DFT results

Crystal, Theory, Remark, Result
Zr(0001) substrate with a pseudomorphic Ag coating, rev-vdW-DF2, the same calculation in r2SCAN+rVV10 missed its lab check on wetting, "ΔEf (ML 1) per atom vs. unstrained bulk metal, negative for wetting -0.42 eV; formation energy per atom of monolayer 2 relative to the unstrained bulk metal 0.14 eV; formation energy per atom of monolayer 3 relative to the unstrained bulk metal 0.18 eV; change in surface free energy from the first ML at 0 K, with the metal chemical potential set to the bulk metal -0.76 J/m²; monolayer binding energy per adatom, relative to atoms in vacuum, for the first ML (> 0 if bound) 3.19 eV; energy per atom to bury the first monolayer beneath the top substrate layer 0.74 eV"
pseudomorphic Pd on bare TiN(100), DFT-PBEsol, the same calculation in r2SCAN+rVV10 missed its lab check on wetting, "ΔEf (ML 1) per atom vs. unstrained bulk metal, negative for wetting 0.75 eV; formation energy per atom of monolayer 2 relative to the unstrained bulk metal -0.10 eV; formation energy per atom of monolayer 3 relative to the unstrained bulk metal 0.14 eV; change in surface free energy from the first ML at 0 K, with the metal chemical potential set to the bulk metal 1.35 J/m²; monolayer binding energy per adatom, relative to atoms in vacuum, for the first ML (> 0 if bound) 3.69 eV"
W(100) substrate with a pseudomorphic Al coating, rev-vdW-DF2, the same calculation in r2SCAN+rVV10 missed its lab check on wetting, "ΔEf (ML 1) per atom vs. unstrained bulk metal, negative for wetting -1.80 eV; formation energy per atom of monolayer 2 relative to the unstrained bulk metal 0.07 eV; formation energy per atom of monolayer 3 relative to the unstrained bulk metal -0.23 eV; change in surface free energy from the first ML at 0 K, with the metal chemical potential set to the bulk metal -2.87 J/m²; monolayer binding energy per adatom, relative to atoms in vacuum, for the first ML (> 0 if bound) 5.15 eV; energy per atom to bury the first monolayer beneath the top substrate layer 2.32 eV"
Ti(0001) substrate with a pseudomorphic V coating, DFT-PBEsol, the same calculation in r2SCAN+rVV10 missed its lab check on wetting; the slab's magnetism may be an artefact; a layer relaxed to another structure in this method, "ΔEf (ML 1) per atom vs. unstrained bulk metal, negative for wetting 0.60 eV; formation energy per atom of monolayer 2 relative to the unstrained bulk metal -0.10 eV; formation energy per atom of monolayer 3 relative to the unstrained bulk metal 0.32 eV; change in surface free energy from the first ML at 0 K, with the metal chemical potential set to the bulk metal 1.32 J/m²; energy per atom to bury the first monolayer beneath the top substrate layer -0.31 eV"
pseudomorphic Au on Ag(100), rev-vdW-DF2, the same calculation in r2SCAN+rVV10 missed its lab check on wetting, "ΔEf (ML 1) per atom vs. unstrained bulk metal, negative for wetting -0.09 eV; formation energy per atom of monolayer 2 relative to the unstrained bulk metal 0.05 eV; formation energy per atom of monolayer 3 relative to the unstrained bulk metal 0.02 eV; change in surface free energy from the first ML at 0 K, with the metal chemical potential set to the bulk metal -0.17 J/m²; monolayer binding energy per adatom, relative to atoms in vacuum, for the first ML (> 0 if bound) 3.46 eV; energy per atom to bury the first monolayer beneath the top substrate layer -0.01 eV"
Pt(111) substrate with a pseudomorphic Ti coating, r2SCAN+rVV10, this method missed its lab check on wetting; the slab's magnetism may be an artefact, "ΔEf (ML 1) per atom vs. unstrained bulk metal, negative for wetting -0.71 eV; formation energy per atom of monolayer 2 relative to the unstrained bulk metal -0.13 eV; formation energy per atom of monolayer 3 relative to the unstrained bulk metal 0.18 eV; change in surface free energy from the first ML at 0 K, with the metal chemical potential set to the bulk metal -1.70 J/m²; monolayer binding energy per adatom, relative to atoms in vacuum, for the first ML (> 0 if bound) 5.58 eV; energy per atom to bury the first monolayer beneath the top substrate layer -1.48 eV"
pseudomorphic Nb on monolayer MoS2, DFT-PBEsol, the same calculation in r2SCAN+rVV10 missed its lab check on wetting, "ΔEf (ML 1) per atom vs. unstrained bulk metal, negative for wetting 1.51 eV; formation energy per atom of monolayer 2 relative to the unstrained bulk metal 0.01 eV; formation energy per atom of monolayer 3 relative to the unstrained bulk metal 0.00 eV; change in surface free energy from the first ML at 0 K, with the metal chemical potential set to the bulk metal 2.83 J/m²"
Zn(0001) substrate with a pseudomorphic Pd coating, DFT-PBEsol, the same calculation in r2SCAN+rVV10 missed its lab check on wetting, "ΔEf (ML 1) per atom vs. unstrained bulk metal, negative for wetting 0.08 eV; formation energy per atom of monolayer 2 relative to the unstrained bulk metal 0.13 eV; formation energy per atom of monolayer 3 relative to the unstrained bulk metal 0.14 eV; change in surface free energy from the first ML at 0 K, with the metal chemical potential set to the bulk metal 0.22 J/m²; monolayer binding energy per adatom, relative to atoms in vacuum, for the first ML (> 0 if bound) 4.36 eV; energy per atom to bury the first monolayer beneath the top substrate layer -0.48 eV"